Simulation summary

| compound | symmetry | case | method | remark | result |
|---|---|---|---|---|---|
| wurtzite GaN | - | (Li_Ga + F_i) complex, in its lowest form at each charge | DD-r2SCAN | not checked against measurements | relaxation volume in charge state -1 with the Fermi level at the valence band maximum 8.9 Å^3; relaxation volume for q = -1, EF at the CBM 2.8 Å^3; slope of defect formation energy vs. (001) biaxial tensile strain, charge state -1, Fermi level at VBM -49 meV/%; rate of change of the formation energy with uniaxial-stress tensile strain along [100], q = -1, Fermi energy at the valence band edge, lowest value over orientations -22 meV/%; max ∂E_form/∂ε for [100] uniaxial stress, tension positive, maximum taken over orientations, charge state q = -1, εF = VBM -6 meV/% |
| wurtzite AlN | - | (C_N + Ti_Al) complex, in its lowest form at each charge | r²SCAN | not checked against measurements | relaxation volume in charge state +1 with the Fermi level at the valence band maximum 6.1 Å^3; relaxation volume for q = +1, EF at the CBM 12.8 Å^3; slope of defect formation energy vs. (001) biaxial tensile strain, charge state +1, Fermi level at VBM -120 meV/%; formation energy change per unit tensile strain under [100] uniaxial stress, q = +1, EF at the valence band maximum -43 meV/% |
| β-Si3N4 | - | (Mg_Si + O_N) complex, in its lowest form at each charge | DD-r2SCAN | not checked against measurements | relaxation volume in charge state -1 with the Fermi level at the valence band maximum 7.2 Å^3; relaxation volume for q = -1, EF at the CBM 5.0 Å^3; slope of defect formation energy vs. (001) biaxial tensile strain, charge state -1, Fermi level at VBM -137 meV/%; rate of change of the formation energy with uniaxial-stress tensile strain along [100], q = -1, Fermi energy at the valence band edge, lowest value over orientations -86 meV/%; max ∂E_form/∂ε for [100] uniaxial stress, tension positive, maximum taken over orientations, charge state q = -1, εF = VBM 2 meV/% |
| baddeleyite-type HfO2 | - | (Mg_Hf + N_O) complex, in its lowest form at each charge | DD-r2SCAN | not checked against measurements | relaxation volume in charge state 0 1.7 Å^3 |
| 4H-SiC | - | (O_C + P_C) complex, in its lowest form at each charge | HSE06 | not checked against measurements | relaxation volume in charge state +1 with the Fermi level at the valence band maximum 13.0 Å^3; relaxation volume for q = +1, EF at the CBM 13.3 Å^3; slope of defect formation energy vs. (001) biaxial tensile strain, charge state +1, Fermi level at VBM -334 meV/%; rate of change of the formation energy with uniaxial-stress tensile strain along [100], q = +1, Fermi energy at the valence band edge, lowest value over orientations -219 meV/%; max ∂E_form/∂ε for [100] uniaxial stress, tension positive, maximum taken over orientations, charge state q = +1, εF = VBM 15 meV/% |
| α-quartz SiO2 | P3221 | Sb_Si defect, in its lowest form at each charge | r²SCAN | not checked against measurements | relaxation volume in charge state -1 with the Fermi level at the valence band maximum 29.8 Å^3; relaxation volume for q = -1, EF at the CBM 14.9 Å^3; slope of defect formation energy vs. (001) biaxial tensile strain, charge state -1, Fermi level at VBM -86 meV/%; rate of change of the formation energy with uniaxial-stress tensile strain along [100], q = -1, Fermi energy at the valence band edge, lowest value over orientations -36 meV/%; max ∂E_form/∂ε for [100] uniaxial stress, tension positive, maximum taken over orientations, charge state q = -1, εF = VBM -36 meV/% |
| diamond cubic Si | - | (In_Si + Si_i) complex, in its lowest form at each charge | HSE06 | - | relaxation volume in charge state +1 with the Fermi level at the valence band maximum 21.0 Å^3; relaxation volume for q = +1, EF at the CBM 18.1 Å^3; slope of defect formation energy vs. (001) biaxial tensile strain, charge state +1, Fermi level at VBM -161 meV/%; rate of change of the formation energy with uniaxial-stress tensile strain along [110], q = +1, Fermi energy at the valence band edge, lowest value over orientations -111 meV/%; max ∂E_form/∂ε for [110] uniaxial stress, tension positive, maximum taken over orientations, charge state q = +1, εF = VBM -40 meV/% |